Computed values

Calculations on amorphous Si<sub>22.2</sub>Mg<sub>16.7</sub>O<sub>61.1</sub> with r2SCAN with HSE06's shift (remark: a learned potential made the glass) yield a calculated Tauc gap of 5.90 eV and a refractive index at 633 nm of 1.569.
Calculations on amorphous Ta51Hf28Si21 oxide with r2SCAN with HSE06's shift (remark: a learned potential made the glass) yield a calculated Tauc gap of 4.92 eV and a refractive index at 633 nm of 1.991.
With r2SCAN+rVV10, we obtain for amorphous antimony-tellurium-selenium (25 at.% Sb, 35 at.% Te and 40 at.% Se) (remark: a learned potential made the glass) a density of 5.424 g/cm³, a Young's modulus of 18.4 GPa, a mean bond length of 2.719 Å and a formation energy of -0.0584 eV/atom.
With r2SCAN meta-GGA, we obtain for amorphous Zr<sub>11.2</sub>Si<sub>9.4</sub>Hf<sub>8.6</sub>Y<sub>8.2</sub>O<sub>46.3</sub>N<sub>16.3</sub> (remark: a learned potential made the glass) a static dielectric constant of 19.0.
With r2SCAN with HSE06's shift, we obtain for amorphous Si<sub>32</sub>Mg<sub>2</sub>O<sub>66</sub> (remark: a learned potential made the glass) a calculated Tauc gap of 7.47 eV and a refractive index at 633 nm of 1.465.
Calculations on amorphous Zr<sub>22.3</sub>Ti<sub>11</sub>O<sub>66.7</sub> with r2SCAN+rVV10 (remark: a learned potential made the glass) yield a density of 5.027 g/cm³, a Young's modulus of 135 GPa, a mean coordination of the cations of 6.27, a mean bond length of 2.077 Å and a formation energy of -3.54 eV/atom.
With r2SCAN meta-GGA, we obtain for amorphous Si61N39 at 2.618 g/cm³ (remark: a learned potential made the glass) a static dielectric constant of 12.9.
Calculations on amorphous germanium-arsenic-antimony-selenium (33 at.% Ge, 14 at.% As, 15 at.% Sb and 38 at.% Se) with r2SCAN+rVV10 (remark: a learned potential made the glass) yield a density of 4.972 g/cm³, a Young's modulus of 29.5 GPa, a mean coordination of 2.99 and a formation energy of -0.0581 eV/atom.
Calculations on amorphous Ge29Sb5Se66 with r2SCAN meta-GGA (remark: a learned potential made the glass) yield a static dielectric constant of 9.99.
With r2SCAN with HSE06's shift, we obtain for amorphous Zn<sub>16.4</sub>In<sub>12.7</sub>Sn<sub>11.9</sub>O<sub>59.1</sub> (remark: a learned potential made the glass) a refractive index at 633 nm of 2.112.
With r2SCAN+rVV10, we obtain for amorphous In87Zn13 oxide (remark: a learned potential made the glass) a density of 6.787 g/cm³, a Young's modulus of 111 GPa, a mean coordination of the cations of 5.45, a mean bond length of 2.144 Å and a formation energy of -1.75 eV/atom.
With r2SCAN+rVV10, we obtain for amorphous Sn<sub>16.1</sub>Ge<sub>9.5</sub>Zn<sub>9.2</sub>In<sub>1.8</sub>O<sub>63.3</sub> (remark: a learned potential made the glass) a density of 5.916 g/cm³, a Young's modulus of 105 GPa, a mean coordination of the cations of 5.15, a mean bond length of 1.999 Å and a formation energy of -1.71 eV/atom.
Calculations on amorphous Ge<sub>4</sub>AsTe<sub>5</sub> with r2SCAN+rVV10 (remark: a learned potential made the glass) yield a density of 5.417 g/cm³, a Young's modulus of 27.7 GPa, a mean coordination of 2.95, a mean bond length of 2.672 Å and a formation energy of 0.0654 eV/atom.
Calculations on amorphous Si70N30 at 2.268 g/cm³ with r2SCAN+rVV10 (remark: a learned potential made the glass) yield a Young's modulus of 120 GPa, a mean coordination of 3.62, a mean bond length of 2.085 Å, a formation energy of -0.329 eV/atom and a pressure of -4.8 GPa.
Calculations on amorphous In50Zn30Sn20 oxide with r2SCAN meta-GGA (remark: a learned potential made the glass) yield a static dielectric constant of 14.6.
Calculations on amorphous Zr88La12 oxide with r2SCAN with HSE06's shift (remark: a learned potential made the glass) yield a calculated Tauc gap of 5.15 eV and a refractive index at 633 nm of 2.167.